{"formula": "orthorhombic chromium diarsenide", "sg": "Pnnm", "case": "spins 90° spiral", "xc": "vdW-DF-cx", "electronic density of states near the Fermi level (within about 0.4 eV) [states/eV per atom]": 0.509, "largest atomic spin magnetic moment [Bohr magnetons]": 1.892, "energy relative to the ferromagnetically initialized state [meV per Cr atom]": 41.81}